DFT results

With optB88-vdW, we obtain for MgCd3Se4 in Cm (remark: doubtful: it includes the strain energy of another functional's geometry) a mixing energy relative to CdSe and MgSe in the P63mc structure of 2.253 meV per atom. Calculations on ordered Mg₀.₇₅Cd₀.₂₅Se in Cm, no. 8 with optB88-vdW (remark: doubtful: it includes the strain energy of another functional's geometry) yield a mixing energy relative to CdSe and MgSe in the P63mc structure of 1.991 meV per atom.